Simulation summary

Q: What does GGA-PBE give for the (110) facet of tetragonal ordered RbCl₀.₅Br₀.₅ in P4/mmm (5.8 Å film)?
A: The average nearest-neighbour interatomic distance is 3.398 Å, the film thickness measured between the outermost atomic centers is 3.041 Å and the minimum atomic pair distance r_min is 3.343 Å.

Q: What does AM05 give for Ga substituting for Zn in PdZnAl4 in I222 (under -1.2% of biaxial strain in the (100) plane, 1 in 4)?
A: The electronic density of states near the Fermi level (within about 0.4 eV) is 0.338 states/eV per atom.